Calculations on a Ga atom (bonded to 4 O; 2.63 Å from the defect) at interstitial H (charge +1; as a hydroxyl; nearest metals Ga at 2.4 Å, Ga at 2.5 Å, Ga at 2.5 Å, Ga at 2.6 Å and Ga at 3.0 Å) in amorphous Ga2O3 with DFT-r2SCAN (remark: not checked against measurements; a learned potential made the glass; without the cell's charged background, about 0.2 eV higher per unit of positive charge; with the core hole its sign may differ) yield an initial-state ΔBE(Ga 1s) vs. the Ga mean in the defect-free film of 0.06 eV and a defect-induced initial-state shift in the Ga 1s binding energy of the same atom of -0.02 eV.
Calculations on the H-Nb pair (H(i)–Nb(W)) in 2H-WS2 [P63/mmc] (2H polytype, at the measured lattice, charge 0, C2v symmetry, local vibrational mode: the highest of 5) with RPBE yield a mode frequency (harmonic) of 1608 cm⁻¹.
With HSE06 ΔSCF, we obtain for an O atom (bonded to 1 Zn at 1.84 Å, 1 Ga at 1.86 Å and 1 In at 2.17 Å; 3.8 Å from the defect's centre; 1.8 Å into the amorphous In3GaZn2O8 from the interface) at an In vacancy with added 2 H (charge -1; 2.0 Å into the amorphous In3GaZn2O8 from the interface) in a stack of a-Al2O3-coated a-In3GaZn2O8 (remark: atoms' shifts narrowly missed their lab check; one small model of the interface) an O 1s XPS peak shift toward higher binding energy from the average position inside the amorphous In3GaZn2O8 before the defect is introduced of -0.78 eV.
Calculations on the iridium (100) surface with adsorbed NH2 (periodic surface cell of 1.19 square nanometres) with r2SCAN+rVV10//rev-vdW-DF2 (remark: the surface itself rearranges; a forced packing, past saturation) yield a mean energy of formation per adsorbate from NH3(g) and H2(g) at 14.3 per nm² of -0.03 eV.
With PBEsol on rescaled r2SCAN geometries, we obtain for cleavage fracture on (0001) planes in Si [P63/mmc] (hexagonal-diamond structure, cut between atomic planes 2.37 Å apart, reconstructed in a cell of 3.83 × 6.63 Å) (remark: not checked against measurements; may depend on the slab's thickness) a Griffith work of fracture after relaxation (both fracture surfaces together, lowest-energy structure identified by r2SCAN) of 2.79 J m⁻².
With PBEsol ΔSCF on r2SCAN+rVV10 geometries, we obtain for a surface Sn atom (bonded to 5 O, and to O of the adsorbate; 1.9 Å below the adsorbate-free surface's top heavy atom) beside the adsorbed product of the step OH* + HCOOH → O2CH* + H2O on hydroxylated rutile SnO2(110), with 4.7 terminal OH and 4.7 bridging OH per nm² (coverage 0.78 per nm²) (remark: its lab check passed, but had no case like this; its calibration, in a metal, may not carry over; the product may have lower forms) a Sn 3d5/2 core ionization energy (relative to the vacuum level of the surface with no adsorbate, calibrated using one experimental peak) of 492.04 eV.
With HSE06 (partly with r2SCAN force constants) + T-matrix and Boltzmann transport, we obtain for Au on C's site in 3C-SiC [F-43m] (charge +1, no free-carrier scattering, 1e20 defects/cm³) (remark: the same calculation in r2SCAN missed its lab check on dopants that give free carriers; rough, as its electronic state depends on the k-points; the force constants are rough) a phonon thermal conductivity at 300 K with the defect's mass mismatch but unchanged force constants of 167 W/m·K.
With r2SCAN-D4/SMD//B3LYP-D4, we obtain for the aqueous cleavage of the Si-O bond of SiF3-OZr(OH)3 (a cluster model of a silicate of Zr) by HF2⁻ (3 further explicit waters, etchant at 1 mol/L, associative path) (remark: this method missed its lab check; includes the metal's uptake of water; the metal may hold too few waters; forms with a further bridge, which can be much lower, were left out) a Gibbs free energy of association of the separated reactants into the reactant complex at 25 °C of -44.4 kJ mol⁻¹, an activation free energy from the separated reactants to the first transition state (Si–F bond formation) at 25 °C of -36.9 kJ mol⁻¹, a relative Gibbs energy of intermediate 1 (adduct, 25 °C, separated reactants = 0) of -70.4 kJ mol⁻¹, a ΔG(separated reactants → TS2) at 25 °C (H transfer) of -45.2 kJ mol⁻¹, a second-intermediate free energy referenced to the free reactants (adduct, 25 °C) of -55.0 kJ mol⁻¹ and a free-energy change at 25 °C on going from the isolated reactants to the third transition state (formation of the Si-F bond) of -35.7 kJ mol⁻¹.
With collision-limit rate theory on PW6B95-D3(BJ)//ωB97X-D3(BJ), we obtain for the gas-phase abstraction TiCl4 + GeH3 → TiCl3 + GeH3Cl (remark: not checked against measurements; no saddle was found, and the real rate may be far lower) a log10 k_∞ at 100 °C (upper limit, k_∞ in cm³ molecule⁻¹ s⁻¹) of -9.5, a log10 k_∞ at 200 °C (upper limit, k_∞ in cm³ molecule⁻¹ s⁻¹) of -9.5, a log10 k_∞ at 300 °C (upper limit, k_∞ in cm³ molecule⁻¹ s⁻¹) of -9.4 and a log10 k_∞ at 400 °C (upper limit, k_∞ in cm³ molecule⁻¹ s⁻¹) of -9.4.
With rev-vdW-DF2, we obtain for AlI3 adsorbed on Al-terminated θ-CuAl2(001) precovered with 1.1 iPr-amd per nm² (1.83 nm² cell, iPr-amd: N,N'-diisopropylacetamidinate) (remark: this method missed its lab check on clean surfaces; the surface itself rearranges) a surface binding energy of the adsorbate, E_b (negative if bound) of -2.41 eV.
With HSE06-D3(BJ)//r2SCAN+rVV10, we obtain for the reaction Sn (adatom) + Al (top layer) → Sn (top layer) + Al (adatom) (incorporation of an adatom) on bare (110) face of AlAs (computational cell spanning 1.36 nm^2) (remark: its k-points omit Γ, so the gap may be too wide) a theoretical gap of the thin slab with its surface states (with Sn as an adatom) of 1.62 eV, a highest occupied level of the slab (with Sn as an adatom, relative to vacuum) of -5.29 eV, a lowest unoccupied level of the slab (with Sn as an adatom, relative to vacuum) of -3.67 eV, a theoretical gap of the thin slab with its surface states (with Sn in the top layer, and the Al atom that it displaced as an adatom nearby) of 2.03 eV, a highest occupied level of the slab (with Sn in the top layer, and the Al atom that it displaced as an adatom nearby, relative to vacuum) of -5.53 eV and a lowest unoccupied level of the slab (with Sn in the top layer, and the Al atom that it displaced as an adatom nearby, relative to vacuum) of -3.51 eV.
Calculations on dissolved Pt in MoP [P-6m2] (rich limits set by the pure elements or spontaneous vacancies, ignoring other compounds) with PBEsol on r2SCAN geometries (remark: not checked against measurements) yield an activation energy for interstitial diffusion at equilibrium under Mo-rich conditions, referenced to the most stable site of 5.71 eV and an activation energy for interstitial diffusion at equilibrium under P-rich conditions, referenced to the most stable site of 6.77 eV.
With harmonic transition-state theory on rev-vdW-DF2, we obtain for the SiH3N(CH3)2* → SiH2N(CH3)2* + H* step on IrSi(011) with Si termination, axes b < a < c, and 5.1 F per nm² preadsorbed (periodic surface cell of 1.57 square nanometres) (remark: this method missed its lab check on clean surfaces' barriers; it may split as it lands; only an estimate, as no saddle converged; may be too fast, as any rise to the separated fragments isn't counted) a log₁₀ of the forward rate constant k_f (s⁻¹) at 200 °C of 10.8, a log₁₀ of the forward rate constant k_f (s⁻¹) at 300 °C of 11.1 and a log₁₀ of the forward rate constant k_f (s⁻¹) at 400 °C of 11.4.
Calculations on a C atom (in CH5InN; bonded to 3 H and In) of the adsorbed product of the step O-InMe2* + NH3 → O-InMe(NH2)* + CH4 (earlier: InMe3 binds at O-H and loses Me as CH4) on silanol-terminated SiO2 (α-cristobalite, (101) face) with 4.9 single ≡Si–OH sites per nm² (surface coverage 0.61 nm⁻²) with r2SCAN ΔSCF on r2SCAN+rVV10 geometries (remark: its lab check passed, but had no case like this; the product may have lower forms) yield a C 1s core ionization energy (relative to the vacuum level of the surface with no adsorbate, calibrated using one experimental peak) of 290.10 eV.
Calculations on an O atom (bonded to 3 Zr at 2.04 to 2.21 Å; 2.0 Å from the defect's centre; 1.0 Å into the amorphous ZrO2 from the interface) at an O vacancy (charge +1; spin moment 1 μB; 1.8 Å into the amorphous ZrO2 from the interface) in a stack of amorphous ZrO2 on amorphous Al2O3 with PBEsol ΔSCF on HSE06 geometries (remark: atoms' shifts narrowly missed their lab check; one small model of the interface) yield an O 1s ΔBE, initial-state part (with defect minus without, same atom) of 0.47 eV and a ΔE_B^final(O 1s), screening term only, vs. the same atom without the defect of -0.04 eV.
Calculations on the reaction N-Si(SiCl3)Cl2* + NH2 → N-Si(SiCl3)Cl(NH2)* + Cl (ligand's substitution by a radical; following N-H* + Si2Cl6 → N-Si(SiCl3)Cl2* + HCl; the grafted Si is bonded to one NH of the surface; SiCl3 = trichlorosilyl) on (0001) surface of β-Si3N4 covered with NH2 (6.0 nm⁻²) and NH (6.0 nm⁻²) (computational cell spanning 1.50 nm^2) with HSE06-D3(BJ)//r2SCAN+rVV10 yield an E_LUMO of the reacted slab vs. vacuum (any gas-phase product removed) of -1.16 eV.
With DFT-r2SCAN, we obtain for P42/nmc tetragonal Hf0.75Zr0.25O2, Ga on 12.5% of cation sites, compensating O vacancies on 3.12% of O sites (σ = 0, single SQS configuration, Hf21Zr7Ga4O62) (remark: not checked against measurements; the tetragonal cell is distorted, and is tetragonal only on average) a pseudocubic lattice parameter, shortest axis of 5.046 Å, a middle pseudocubic lattice parameter of 5.092 Å and a pseudocubic long-axis length of 5.139 Å.
With ωB97X-D3(BJ), we obtain for the saddle point for the gas-phase WOF4 + H2S → W(OH)(SH)F4 addition (on the singlet potential energy surface) a d(H–S) of the breaking bond of 1.68 Å, a H-S Mayer bond order (breaking bond) of 0.48, a forming W–S bond length of 2.59 Å, a Mayer bond order between the bond-forming W and S atoms of 0.74, a forming H–O bond length of 1.19 Å and a Mayer bond order between the bond-forming H and O atoms of 0.46.
Calculations on a Ga atom (bonded to 4 O at 1.82 to 1.87 Å) in amorphous In-Ga oxide (In:Ga = 1:2) (defect-free, quenched sample 4) with HSE06 on r2SCAN geometries (remark: such values missed their lab check; a learned potential made the glass) yield a ⁷¹Ga NMR quadrupolar coupling parameter C_Q of -19.9 MHz.
Calculations on a surface Ga atom (bonded to 3 N, and to S of the adsorbate; 0.1 Å below the adsorbate-free surface's top heavy atom) beside intact adsorbed EtSH on clean GaN(10-10) (surface coverage 1.01 nm⁻²) with PBEsol ΔSCF on r2SCAN+rVV10 geometries (remark: its lab check passed, but had no case like this; at best metastable, as a reacted form is lower) yield a gallium 2p3/2 core-electron binding energy shift (ΔCEBE) from the same level in the substrate of 0.35 eV.
With DFT-r2SCAN, we obtain for the H-Ta pair (H(i)–Ta(Hf)) in ordered Hf0.5Zr0.5O2 [Pc] (spin state with total moment 1 μB for defect charge +1 and 0 μB for defect charge 0, metastable form of the defect at charge +1) (remark: one charge is never the lowest (negative U); this method missed its lab check) a trap level E_t − E_v (0/+1) of 2.15 eV and a trap depth E_c − E_t (0/+1) of 2.32 eV.
Calculations on the reaction O(surface) + 2 HF(g) → 2 F(surface) + H2O(g) on restructured bare (001) surface of monoclinic ZrO2 following exchange of 5.6 oxygen atoms per nm² for 2 F apiece (in-plane supercell area: 1.07 nm2) with RPBE//r2SCAN+rVV10 (remark: not checked against measurements) yield a mean reaction energy between zero coverage and this coverage of -1.73 eV and a mean reaction energy between 2.8 nm⁻² and this coverage of -1.38 eV.
With ωB97M-V/SMD//B3LYP-D4, we obtain for aqueous Ge-O scission with H3PO4 as the etching species (Ge(OH)F2-OSiH3 cluster for SiGe oxide) (1 M etchant, 3 more waters treated explicitly, associative channel) (remark: this method missed its lab check) an overall free-energy barrier ΔG‡ (25 °C, largest climb from the reactants or any earlier minimum, even an off-pathway one) of 37.0 kJ mol⁻¹ and a decadic logarithm of the Eyring–Polanyi rate per bond in s⁻¹ at 25 °C with etchant at 1 mol dm⁻³ of 6.3.
With ωB97X-D3(BJ), we obtain for the gas-phase reaction HfCp2Cl2 + Si(OH)(NH2)3 → Hf(OSi(NH2)3)CpCl2 + CpH (second reactant: a molecular model of a silanol on nitride; surface modeled: silicon nitride) (remark: the new group bends back onto the metal, which a surface may not allow) a newly formed Hf–O bond distance in product 1 of 2.00 Å, a Mayer bond order of the first product's new hafnium–oxygen bond of 0.95 and a Hirshfeld charge of Hf in the first product of 0.60 e.